ilmenite BiNaO₃ / an optimally tuned hybrid (PBE-based) / tuned short-range Fock exchange fraction α: 19.4 % / mean-square spread of the Wannier orbital chosen for optimal tuning: 0.93 Å²
KTl2AlF6 (Fm-3m) / an optimally tuned hybrid (PBE-based) / tuned short-range Fock exchange fraction α: 62.9 % / mean-square spread of the Wannier orbital chosen for optimal tuning: 1.96 Å²
rhombohedral CuCa₂O₂Cl (R-3m) / an optimally tuned hybrid (PBE-based) / tuned short-range Fock exchange fraction α: 27.5 % / mean-square spread of the Wannier orbital chosen for optimal tuning: 1.30 Å²
pyrochlore Sn₂Lu₂O₇ / an optimally tuned hybrid (PBE-based) / tuned short-range Fock exchange fraction α: 26.3 % / mean-square spread of the Wannier orbital chosen for optimal tuning: 1.02 Å²
vacancy-ordered double perovskite PdRb₂Br₆ / an optimally tuned hybrid (PBE-based) / tuned short-range Fock exchange fraction α: 36.6 % / mean-square spread of the Wannier orbital chosen for optimal tuning: 3.25 Å²
tetragonal RbBF₄ (I4₁/amd) / an optimally tuned hybrid (PBE-based) / tuned short-range Fock exchange fraction α: 49.0 % / mean-square spread of the Wannier orbital chosen for optimal tuning: 1.28 Å²
hexagonal SrLiSb (P6₃/mmc) / an optimally tuned hybrid (PBE-based) / tuned short-range Fock exchange fraction α: 32.3 % / mean-square spread of the Wannier orbital chosen for optimal tuning: 4.19 Å²
tetragonal Bi₂LuO₄Br (P4/mmm) / an optimally tuned hybrid (PBE-based) / tuned short-range Fock exchange fraction α: 37.1 % / mean-square spread of the Wannier orbital chosen for optimal tuning: 2.19 Å²
monoclinic ScCuBaSe₃ (P2₁/m) / an optimally tuned hybrid (PBE-based) / tuned short-range Fock exchange fraction α: 33.7 % / mean-square spread of the Wannier orbital chosen for optimal tuning: 2.49 Å²
zircon-type NbBO₄ / an optimally tuned hybrid (PBE-based) / tuned short-range Fock exchange fraction α: 24.6 % / mean-square spread of the Wannier orbital chosen for optimal tuning: 1.04 Å²
monoclinic Nb₄O₅I₁₀ (C2) / an optimally tuned hybrid (PBE-based) / tuned short-range Fock exchange fraction α: 40.8 % / mean-square spread of the Wannier orbital chosen for optimal tuning: 2.40 Å²
Cs2UO4 (I4/mmm) / an optimally tuned hybrid (PBE-based) / tuned short-range Fock exchange fraction α: 18.9 % / mean-square spread of the Wannier orbital chosen for optimal tuning: 1.64 Å²
tetragonal CaSeO₄ (I4₁/a) / an optimally tuned hybrid (PBE-based) / tuned short-range Fock exchange fraction α: 30.3 % / mean-square spread of the Wannier orbital chosen for optimal tuning: 1.87 Å²
rhombohedral LaBN₂ (R-3c) / an optimally tuned hybrid (PBE-based) / tuned short-range Fock exchange fraction α: 17.8 % / mean-square spread of the Wannier orbital chosen for optimal tuning: 2.27 Å²
monoclinic PdSi₂Se₅ (Cm) / an optimally tuned hybrid (PBE-based) / tuned short-range Fock exchange fraction α: 34.3 % / mean-square spread of the Wannier orbital chosen for optimal tuning: 2.42 Å²
orthorhombic ZnCs₂BrCl₃ (Pnma) / an optimally tuned hybrid (PBE-based) / tuned short-range Fock exchange fraction α: 49.5 % / mean-square spread of the Wannier orbital chosen for optimal tuning: 2.22 Å²